Calculated properties

AgAuPbO₂ [C2/c] was studied in DFT (r2SCAN), where its electron band mass equals 0.44 m₀.
Cs₂HI [P4/mbm] was studied in DFT (PBEsol) (remark: without LO-TO splitting), where its highest optical phonon frequency at Γ equals 612 cm⁻¹.
Within rVV10, Sn2GeZnSe4 [Pm] is found to have a lowest optical-branch frequency at the BZ center (negative for an imaginary mode) of 29.60 cm⁻¹.
EuFCl [P4/nmm] was studied in DFT (PBEsol), where its electron band mass equals 0.98 m₀.
Within SCAN, antifluorite K₂ReCl₆ [Fm3̄m] (remark: not the ground state) is found to have a formation energy per atom of -1.55 eV atom⁻¹. Experimentally, it has a formation enthalpy of -1310.4 kJ/mol (298 K).
Within HISS, MnNiSn [P63/mmc] is found to have a calculated band-gap energy of 0.00 eV.
KLiNb₂S₆ [R3] (+2% (101̄0) biaxial strain) was studied in GLLB-SC (remark: doubtful), where its electron band mass equals 1.33 m₀.
V₂Pt₃ [Cmcm] was studied in DFT (PBEsol), where its θD from elastic constants equals 367.7 K.
Within evGW0@PBEsol, HfGeN2O [Cc] (-1.5% biaxial strain in the (001) plane) is found to have a calculated smallest valence-to-conduction band gap at the same k-point of 5.053 eV.
LiSbO2 [P21/m] was studied in rev-vdW-DF2, where its volume equals 14.5 A^3/atom.
Ti₂ZrMoS₈ [P2/m] was studied in r²SCAN+rVV10, where its calculated band-gap energy equals 0.00 eV.
Within hybrid DFT (HSE06), Ba₇Al₃O₂ [Cmmm] is found to have a formation energy per atom of -0.92 eV atom⁻¹.
PbNb₂O₂F₈ [P1̄] was studied in hybrid DFT (HSE06) (remark: doubtful: it includes the strain energy of another functional's geometry), where its formation energy per atom equals -3.02 eV atom⁻¹.
t-HfO₂ was studied in DFT (r2SCAN), where its ρ equals 10.65 g cm⁻³, its average nearest-neighbour interatomic distance equals 2.051 Å, its a-axis length equals 3.561 Å, its lattice constant c equals 5.174 Å and its minimum distance from Hf to any other atom equals 2.051 Å. In the lab, HfO2 (phase not stated) shows a density of 10.2 g/cm³.
Within rev-vdW-DF2, Se [Cmcm] is found to have a median energy of optical excitations of 2.319 eV.
CoIn₂Ni₉ [P4/mmm] was studied in MACE-MPA-0 (machine-learned potential), where its formation energy per atom equals -0.02 eV atom⁻¹.